Calculations on Cs1 Mg4 P3 (P4/mmm) with DFT-r2SCAN yield a lowest optical phonon frequency at Γ (imaginary shown as negative) of 44.61 1/cm, a κ_l,avg (300 K) of 3.520 W/(m·K), a κ_L perpendicular to c at 300 K of 4.685 W/(m·K), a lattice thermal conductivity κ_L along c at 300 K of 1.190 W/(m·K) and an average κ_L at 300 K (isotopically pure) of 3.589 W/(m·K).
Calculations on NbCoNiAl (F-43m) (-1% uniaxial strain along [111]) with DFT-r2SCAN yield a lowest optical phonon frequency at Γ (imaginary shown as negative) of 176.9 1/cm.